With r²SCAN, we obtain for Ba2Sr3Zn2 in Cmmm a density ρ of 3.70 g/cm^3.
With r²SCAN, we obtain for AuNbP2O8 in C2/m a density ρ of 4.12 g/cm^3.
With r²SCAN+rVV10, we obtain for Bi2CuCa in P4/nmm a density ρ of 8.57 g/cm^3.
Calculations on La2Pt4ZnGa3 in P-4m2 with r²SCAN (remark: elastically unstable) yield a density ρ of 11.4 g/cm^3.
With r²SCAN, we obtain for Sr2Zn4Sn3Ge in P-4m2 a density ρ of 6.15 g/cm^3.
Calculations on AgSO3F in C2/m with r²SCAN+rVV10 (remark: elastically unstable) yield a density ρ of 4.21 g/cm^3.
Calculations on La2Pd3AuSn4 in P-4m2 with r²SCAN yield a density ρ of 9.14 g/cm^3.
With r²SCAN, we obtain for Al3Pd4 in R-3 (remark: elastically unstable) a density ρ of 8.40 g/cm^3.